crystal & symmetry & case & method & remark & calculated electronic band gap [eV] \\
\hline
RuS₆ & P2₁/c, #14 & - & optB86b-vdW & - & 0.00 \\
Ba₂O₆PaV & Fm3̄m, #225 & - & HSE06 hybrid DFT & - & 2.64 \\
double perovskite neodymium magnesium titanate & - & - & HSE06 hybrid DFT & 4f levels left out & 5.04 \\
S₇TiV₂ & P1̄, #2 & - & HSE06+D3 & - & 0.68 \\
BBeH₄ & C2/m, #12 & - & HSE06 hybrid DFT & - & 4.77 \\
O₅SbTa & P1̄, #2 & spin polarization neglected & r²SCAN+rVV10 & - & 3.39 \\
Mg5SeS4 & I4/mmm & - & r2SCAN meta-GGA & - & 3.22 \\
B₃Ba₃Ca₂ClO₉ & C222₁, #20 & - & r2SCAN meta-GGA & - & 4.52 \\